{"compound": "tantalum tungsten boride Ta3WB3", "space_group": "R3m", "method": "r2SCAN meta-GGA", "cell length a [angstrom]": 3.216, "c lattice constant [angstrom]": 30.23, "density ρ [g/cc]": 13.96, "mean nearest-neighbour distance [angstrom]": 2.231, "shortest Ta–neighbor distance in the first coordination shell [angstrom]": 2.227, "maximum distance from Ta to its first-shell neighbors [angstrom]": 2.291}
{"compound": "Hf2VIn intermetallic", "space_group": "P4/mmm", "system": "+1% (001) biaxial strain, out-of-plane dimension fixed", "method": "DFT-LDA", "reflectivity at 589 nm [%]": 53.42, "refractive index at a wavelength of 589 nm": 4.365, "k (589 nm)": 2.949, "refractive index at a wavelength of 193 nm": 1.215, "k (193 nm)": 2.040}
{"compound": "Mn6Te5S", "space_group": "R3", "system": "uniaxially strained by +1.6% along [11-20]", "method": "HISS", "calculated minimum direct energy gap [eV]": 2.024, "largest on-site spin moment [μ_B]": 4.632}
{"compound": "mercury tantalum oxide HgTa2O6", "space_group": "P4_2/mnm", "system": "biaxially strained by +3% in the (001) plane", "method": "HSE06 hybrid DFT", "cell length a [angstrom]": 5.042, "c lattice constant [angstrom]": 9.313, "density ρ [g/cc]": 9.238, "mean nearest-neighbour distance [angstrom]": 2.035, "shortest Ta–neighbor distance in the first coordination shell [angstrom]": 1.993, "maximum distance from Ta to its first-shell neighbors [angstrom]": 2.008}